Calculated properties

Within HSE, K2BaI4 [Cc] is found to have a calculated bandgap of 4.88 eV. Within GGA-PBE, Tl2TiO3 [Cmcm] is found to have a magnetization M of 0.00 μ_B/atom. Within HSE, CsPbAs [P6_3mc] is found to have a calculated lowest direct bandgap of 0.89 eV. Within r²SCAN, CuCr2O4(SO4)2 [P2_1/c] (remark: the magnetic order is undecided) is found to have a magnetization M of 0.00 μ_B/atom. Within LDA against the same mixture, CaNb2N2 [R-3m] (compare: mixture) is found to have a formation energy with respect to competing phases (LDA) of 45 meV per atom. TlSe-type thallium indium disulfide [I4/mcm] was studied in r²SCANh, where its heat of formation equals -0.70 eV atom⁻¹. Within HSE, YSeCl [Pnma] is found to have a calculated lowest direct bandgap of 2.07 eV. Within GGA-PBE, Na2HgSnS4 [Pmn2_1] is found to have a magnetization M of 0.00 μ_B/atom. Within GGA-PBE, LaSbTe [I4/mmm] is found to have a volume per atom of 31.6 Å³ per atom. Within r²SCAN, CuNi6O8 [Immm] is found to have a volumetric mass density of 6.39 g cm⁻³, an E_hull (compound itself excluded from the hull) of 18 meV per atom, a cohesive energy of the solid of 4.71 eV atom⁻¹ and a total DOS at the Fermi energy of 0.11 per eV per atom. Within r²SCAN+U, Mn3GeO6 [R3] is found to have a calculated lowest direct bandgap of 1.32 eV. Nb3Co2Ni4Ga3 [P-3m1] was studied in GGA-PBE, where its volume per atom equals 13.4 Å³ per atom. Within HSEsol, Mg2PdN2 [Cmc2_1] is found to have a calculated bandgap of 2.44 eV. Within r²SCAN+U, Ag4Fe5O10 [P-1] is found to have a volume per atom of 12.9 Å³ per atom. Within PET-OMat, harmonic (on a structure that the potential relaxed and DFT didn't), SrNiN [Cmcm] is found to have a wavenumber of the lowest-lying q = 0 optical phonon computed with an ML potential (negative for an unstable mode) of 86 cm⁻¹, a ML-potential frequency of the top Gamma-point phonon excluding the LO shift of 607 cm⁻¹, a lowest vibrational wavenumber among modes that double the unit cell (machine-learned force field, negative when imaginary) of 58 cm⁻¹, a most negative phonon frequency (MLIP, 0 if no imaginary modes) of 0 cm⁻¹, a maximum phonon frequency (machine-learning potential) of 627 cm⁻¹ and a MLIP-predicted mean phonon wavenumber of 246 cm⁻¹. rhombohedral titanium trifluoride was studied in HSE, where its E_g^HSE06 equals 2.60 eV. Within r²SCAN, BAsO3 [R3] is found to have a calculated bandgap of 5.30 eV. Rh4Pt2Al7 [R-3m] was studied in r²SCAN, where its heat of formation equals -1.04 eV atom⁻¹. Within r²SCAN, La2Pd2Pb [P4/mbm] is found to have a modulus of rigidity of 28 GPa and a modulus of elasticity in tension of 75 GPa. Nb2Ru3SnGe [R3m] was studied in r²SCAN, where its heat of formation equals -0.40 eV atom⁻¹. ScRh2Al3 [P4/mmm] was studied in r²SCAN, where its volume per atom equals 15.1 Å³ per atom. Within r²SCAN, BaPt2Cd3 [P6/mmm] (spin-paired calculation) is found to have a volume per atom of 23.2 Å³ per atom. FeCo3B4 [Pmm2] was studied in r²SCAN, where its volumetric mass density equals 7.42 g cm⁻³, its E_hull (compound itself excluded from the hull) equals 28 meV per atom, its cohesive energy of the solid equals 5.70 eV atom⁻¹ and its total DOS at the Fermi energy equals 0.29 per eV per atom. Rb3Cr4F12 [R-3m] was studied in r²SCAN+U, where its heat of formation equals -2.90 eV atom⁻¹.